DFT results

mTASK predicts that tetragonal Mg2SnSiAs4 (space group #82) has a photon energy at which the absorption coefficient reaches 10 μm⁻¹ of 2.828 eV, a reflectivity at 589 nm of 24.17 %, a 589 nm refractive index of 2.934, a k (589 nm) of 0.000, a 193 nm refractive index of 2.088 and a k (193 nm) of 2.110.

GGA-PBEsol gives rhombohedral Zn2V3MnO8 (space group #166) (-0.75% isotropic strain within the (0001) plane) a N(E) within ~0.4 eV of EF of 0.592 states/eV per atom, a near-EF spin polarization of 59.60 %, a largest single-site spin moment (m_max) of 3.723 μB, an E_strain of 0.990 meV/atom and an average in-plane normal stress (+ tensile, − compressive) of -1.931 GPa.